DFT results

r2SCAN+rVV10 predicts that the band of the C-H stretch of CH bonded to two C and O (2 modes per cell) at the reacting site after the step O-SiMe3* + [AlMe2(OiPr)]2 → O-Al2Me3(OiPr)2* + SiMe4 (earlier: SiMe3(NMe2) binds at O-H and loses NMe2 as HNMe2) on α-cristobalite SiO2(101) with a single-silanol density of 4.9 nm⁻² (slab model with a cell area of 1.6 nm²) (remark: such values missed their lab check in r2SCAN+rVV10; the product may have lower forms) has a harmonic wavenumber of the lowest mode in the band of 2999 cm-1, an upper end of the band's harmonic frequency range of 3032 cm-1, a band position in the harmonic approximation with the electric vector perpendicular to the surface of 3019 cm-1 and a band position (harmonic, electric vector parallel to the surface) of 3010 cm-1.
r2SCAN+rVV10 gives the band of the Si-O stretch of OH bonded to Si (mixed with the motion of the slab's own bonds; 4 modes per cell) on Si(100)-2×1 saturated with one OH and one H per dimer (OH groups aligned on one side of the row) (slab model with a cell area of 1.2 nm²) a harmonic wavenumber of the lowest mode in the band of 800 cm-1 and an upper end of the band's harmonic frequency range of 829 cm-1.